{"formula": "Y2ScInN4", "sg": "C2/m", "xc": "GGA-PBE", "remark": "doubtful: it includes the strain energy of another functional's geometry", "enthalpy of formation [eV/atom]": -1.22}